Calculated properties

With WC, we obtain for tetragonal Zn₄S₂SeTe [P4/mmm] (remark: doubtful: it includes the strain energy of another functional's geometry) a ΔEf of -0.38 eV per atom.
Calculations on HfV6P4 [P-6m2] with DFT (PBEsol) yield a ΔEf of -0.93 eV per atom.
With hybrid DFT (HSE06), we obtain for rhombohedral Zn₃InAlS₆ [R3] (same cell size and shape as Zn₃InAlSe₆) a calculated direct band gap of 2.654 eV and a directionally averaged hole effective mass (harmonic mean) of 1.027 m0.
Calculations on H4Pb2CuO4I2 [P4mm] with PBEsol+SOC yield a highest spin magnetic moment among all atomic sites of 0.583 μB and a largest single-atom μ_orb (magnitude) of 0.113 μB.